DFT results

aluminum orthotantalate [P21/c] was studied in r2SCAN shifted to the HSE06 gap, where its photon energy at which the direct absorption coefficient reaches 1 μm⁻¹ equals 4.16 eV, its theoretical E_onset − E_g equals 0.16 eV, its photon energy at which the direct absorption coefficient reaches 10 μm⁻¹ equals 5.40 eV, its α_direct at λ = 589 nm equals 0.00 per μm and its maximum theoretical PV efficiency for a 0.5-micrometer-thick absorber (direct absorption only) equals 0.0 %.

TlCaBiCl6 [P-31c] was studied in r2SCAN+rVV10 shifted to the HSE06 gap, where its photon energy at which the direct absorption coefficient reaches 1 μm⁻¹ equals 4.48 eV, its theoretical E_onset − E_g equals 0.08 eV, its photon energy at which the direct absorption coefficient reaches 10 μm⁻¹ equals 4.78 eV, its α_direct at λ = 589 nm equals 0.00 per μm and its maximum theoretical PV efficiency for a 0.5-micrometer-thick absorber (direct absorption only) equals 0.0 %.

Within r2SCAN+rVV10 shifted to the HSE06 gap, P4N4F8 [P21/c] is found to have a photon energy at which the direct absorption coefficient reaches 1 μm⁻¹ of 7.93 eV, a theoretical E_onset − E_g of 0.82 eV, a photon energy at which the direct absorption coefficient reaches 10 μm⁻¹ of 9.11 eV, an α_direct at λ = 589 nm of 0.00 per μm and a maximum theoretical PV efficiency for a 0.5-micrometer-thick absorber (direct absorption only) of 0.0 %.

Within r2SCAN shifted to the HSE06 gap, Mg(OH)F [P212121] is found to have a photon energy at which the direct absorption coefficient reaches 1 μm⁻¹ of 7.77 eV, a theoretical E_onset − E_g of 0.08 eV, a photon energy at which the direct absorption coefficient reaches 10 μm⁻¹ of 8.61 eV, an α_direct at λ = 589 nm of 0.00 per μm and a maximum theoretical PV efficiency for a 0.5-micrometer-thick absorber (direct absorption only) of 0.0 %.

Within r2SCAN+rVV10 shifted to the HSE06 gap, C17H19MnO2 [P-1] is found to have a photon energy at which the direct absorption coefficient reaches 1 μm⁻¹ of 4.14 eV, a theoretical E_onset − E_g of 0.05 eV, a photon energy at which the direct absorption coefficient reaches 10 μm⁻¹ of 4.61 eV, an α_direct at λ = 589 nm of 0.00 per μm and a maximum theoretical PV efficiency for a 0.5-micrometer-thick absorber (direct absorption only) of 0.0 %.

Within r2SCAN+rVV10 shifted to the HSE06 gap, RbTlThBr6 [P-31c] is found to have a photon energy at which the direct absorption coefficient reaches 1 μm⁻¹ of 4.63 eV, a theoretical E_onset − E_g of 0.11 eV, a photon energy at which the direct absorption coefficient reaches 10 μm⁻¹ of 4.96 eV, an α_direct at λ = 589 nm of 0.00 per μm and a maximum theoretical PV efficiency for a 0.5-micrometer-thick absorber (direct absorption only) of 0.0 %.

InSnO2F [P4mm] was studied in r2SCAN+rVV10 shifted to the HSE06 gap, where its photon energy at which the direct absorption coefficient reaches 1 μm⁻¹ equals 3.27 eV, its theoretical E_onset − E_g equals 0.70 eV, its photon energy at which the direct absorption coefficient reaches 10 μm⁻¹ equals 3.89 eV, its α_direct at λ = 589 nm equals 0.00 per μm and its maximum theoretical PV efficiency for a 0.5-micrometer-thick absorber (direct absorption only) equals 1.8 %.

Within r2SCAN shifted to the HSE06 gap, Li7PaSe6 [R3] is found to have a photon energy at which the direct absorption coefficient reaches 1 μm⁻¹ of 3.00 eV, a theoretical E_onset − E_g of 0.08 eV, a photon energy at which the direct absorption coefficient reaches 10 μm⁻¹ of 3.25 eV, an α_direct at λ = 589 nm of 0.00 per μm and a maximum theoretical PV efficiency for a 0.5-micrometer-thick absorber (direct absorption only) of 4.2 %.

Within r2SCAN+rVV10 shifted to the HSE06 gap, GaCl4 [C2/m] is found to have a photon energy at which the direct absorption coefficient reaches 1 μm⁻¹ of 4.81 eV, a theoretical E_onset − E_g of 0.37 eV, a photon energy at which the direct absorption coefficient reaches 10 μm⁻¹ of 5.73 eV, an α_direct at λ = 589 nm of 0.00 per μm and a maximum theoretical PV efficiency for a 0.5-micrometer-thick absorber (direct absorption only) of 0.0 %.

Within r2SCAN+rVV10 shifted to the HSE06 gap, C10H8O2 [P-1] is found to have a photon energy at which the direct absorption coefficient reaches 1 μm⁻¹ of 3.84 eV, a theoretical E_onset − E_g of 0.06 eV, a photon energy at which the direct absorption coefficient reaches 10 μm⁻¹ of 3.86 eV, an α_direct at λ = 589 nm of 0.00 per μm and a maximum theoretical PV efficiency for a 0.5-micrometer-thick absorber (direct absorption only) of 0.2 %.

RaFe2(PO4)2 [P-1] was studied in r2SCAN+U shifted to the HSE06 gap, where its photon energy at which the direct absorption coefficient reaches 1 μm⁻¹ equals 3.38 eV, its theoretical E_onset − E_g equals 0.04 eV, its photon energy at which the direct absorption coefficient reaches 10 μm⁻¹ equals 6.00 eV, its α_direct at λ = 589 nm equals 0.00 per μm and its maximum theoretical PV efficiency for a 0.5-micrometer-thick absorber (direct absorption only) equals 1.4 %.

Within r2SCAN shifted to the HSE06 gap, Sr3Lu(BO3)3 [R-3] is found to have a photon energy at which the direct absorption coefficient reaches 1 μm⁻¹ of 7.24 eV, a theoretical E_onset − E_g of 0.67 eV, a photon energy at which the direct absorption coefficient reaches 10 μm⁻¹ of 7.68 eV, an α_direct at λ = 589 nm of 0.00 per μm and a maximum theoretical PV efficiency for a 0.5-micrometer-thick absorber (direct absorption only) of 0.0 %.

Within r2SCAN shifted to the HSE06 gap, Fr2Be3S4 [Ibam] is found to have a photon energy at which the direct absorption coefficient reaches 1 μm⁻¹ of 4.60 eV, a theoretical E_onset − E_g of 0.70 eV, a photon energy at which the direct absorption coefficient reaches 10 μm⁻¹ of 5.56 eV, an α_direct at λ = 589 nm of 0.00 per μm and a maximum theoretical PV efficiency for a 0.5-micrometer-thick absorber (direct absorption only) of 0.0 %.

K3PO3S [P21/m] was studied in r2SCAN shifted to the HSE06 gap, where its photon energy at which the direct absorption coefficient reaches 1 μm⁻¹ equals 5.53 eV, its theoretical E_onset − E_g equals 0.29 eV, its photon energy at which the direct absorption coefficient reaches 10 μm⁻¹ equals 6.45 eV, its α_direct at λ = 589 nm equals 0.00 per μm and its maximum theoretical PV efficiency for a 0.5-micrometer-thick absorber (direct absorption only) equals 0.0 %.

RbKZnF4 [I4mm] was studied in r2SCAN shifted to the HSE06 gap, where its photon energy at which the direct absorption coefficient reaches 1 μm⁻¹ equals 8.03 eV, its theoretical E_onset − E_g equals 1.24 eV, its photon energy at which the direct absorption coefficient reaches 10 μm⁻¹ equals 8.55 eV, its α_direct at λ = 589 nm equals 0.00 per μm and its maximum theoretical PV efficiency for a 0.5-micrometer-thick absorber (direct absorption only) equals 0.0 %.

C11H13N5 [P-1] was studied in r2SCAN+rVV10 shifted to the HSE06 gap, where its photon energy at which the direct absorption coefficient reaches 1 μm⁻¹ equals 5.26 eV, its theoretical E_onset − E_g equals 0.03 eV, its photon energy at which the direct absorption coefficient reaches 10 μm⁻¹ equals 6.01 eV, its α_direct at λ = 589 nm equals 0.00 per μm and its maximum theoretical PV efficiency for a 0.5-micrometer-thick absorber (direct absorption only) equals 0.0 %.

Rb2LiAlP2 [Ibam] was studied in r2SCAN+rVV10 shifted to the HSE06 gap, where its photon energy at which the direct absorption coefficient reaches 1 μm⁻¹ equals 2.92 eV, its theoretical E_onset − E_g equals 0.30 eV, its photon energy at which the direct absorption coefficient reaches 10 μm⁻¹ equals 3.14 eV, its α_direct at λ = 589 nm equals 0.00 per μm and its maximum theoretical PV efficiency for a 0.5-micrometer-thick absorber (direct absorption only) equals 5.0 %.

Within r2SCAN shifted to the HSE06 gap, KYBeF6 [P21/m] is found to have a photon energy at which the direct absorption coefficient reaches 1 μm⁻¹ of 10.09 eV, a theoretical E_onset − E_g of 0.24 eV, a photon energy at which the direct absorption coefficient reaches 10 μm⁻¹ of 10.68 eV, an α_direct at λ = 589 nm of 0.00 per μm and a maximum theoretical PV efficiency for a 0.5-micrometer-thick absorber (direct absorption only) of 0.0 %.

C12H18Br4 [Cc] was studied in r2SCAN+rVV10 shifted to the HSE06 gap, where its photon energy at which the direct absorption coefficient reaches 1 μm⁻¹ equals 5.37 eV, its theoretical E_onset − E_g equals 0.02 eV, its photon energy at which the direct absorption coefficient reaches 10 μm⁻¹ equals 5.92 eV, its α_direct at λ = 589 nm equals 0.00 per μm and its maximum theoretical PV efficiency for a 0.5-micrometer-thick absorber (direct absorption only) equals 0.0 %.

C14H12CaN2O10 [P-1] was studied in r2SCAN+rVV10 shifted to the HSE06 gap, where its photon energy at which the direct absorption coefficient reaches 1 μm⁻¹ equals 3.83 eV, its theoretical E_onset − E_g equals 0.09 eV, its photon energy at which the direct absorption coefficient reaches 10 μm⁻¹ equals 3.91 eV, its α_direct at λ = 589 nm equals 0.00 per μm and its maximum theoretical PV efficiency for a 0.5-micrometer-thick absorber (direct absorption only) equals 0.3 %.

Within r2SCAN+rVV10 shifted to the HSE06 gap, C18H13NO4 [P-1] is found to have a photon energy at which the direct absorption coefficient reaches 1 μm⁻¹ of 3.69 eV, a theoretical E_onset − E_g of 0.04 eV, a photon energy at which the direct absorption coefficient reaches 10 μm⁻¹ of 4.62 eV, an α_direct at λ = 589 nm of 0.00 per μm and a maximum theoretical PV efficiency for a 0.5-micrometer-thick absorber (direct absorption only) of 0.6 %.

Cs2AmTe3O12 [R-3m] was studied in r2SCAN shifted to the HSE06 gap, where its photon energy at which the direct absorption coefficient reaches 1 μm⁻¹ equals 3.27 eV, its theoretical E_onset − E_g equals 0.05 eV, its photon energy at which the direct absorption coefficient reaches 10 μm⁻¹ equals 4.48 eV, its α_direct at λ = 589 nm equals 0.00 per μm and its maximum theoretical PV efficiency for a 0.5-micrometer-thick absorber (direct absorption only) equals 2.1 %.

K5BiO5 [C2/c] was studied in r2SCAN shifted to the HSE06 gap, where its photon energy at which the direct absorption coefficient reaches 1 μm⁻¹ equals 3.34 eV, its theoretical E_onset − E_g equals 0.30 eV, its photon energy at which the direct absorption coefficient reaches 10 μm⁻¹ equals 3.84 eV, its α_direct at λ = 589 nm equals 0.00 per μm and its maximum theoretical PV efficiency for a 0.5-micrometer-thick absorber (direct absorption only) equals 1.9 %.

Fr2Na3Cl5 [Immm] was studied in r2SCAN+rVV10 shifted to the HSE06 gap, where its photon energy at which the direct absorption coefficient reaches 1 μm⁻¹ equals 5.68 eV, its theoretical E_onset − E_g equals 0.11 eV, its photon energy at which the direct absorption coefficient reaches 10 μm⁻¹ equals 6.85 eV, its α_direct at λ = 589 nm equals 0.00 per μm and its maximum theoretical PV efficiency for a 0.5-micrometer-thick absorber (direct absorption only) equals 0.0 %.